Calculated properties

| formula | space group | method | result |
|---|---|---|---|
| CaBe2Ge2-type GdIr2Si2 | - | r2SCAN+rVV10 | crystallographic density Dx 11.96 g/cm³; energy above the convex hull of competing phases 37 meV atom⁻¹; cohesive energy 6.94 eV atom⁻¹; total density of states (TDOS) at EF 0.41 per eV per atom |
| CaMnSe2 | R-3m, no. 166 | r2SCAN meta-GGA | crystallographic density Dx 4.56 g/cm³; energy above the convex hull of competing phases 59 meV atom⁻¹; cohesive energy 4.17 eV atom⁻¹ |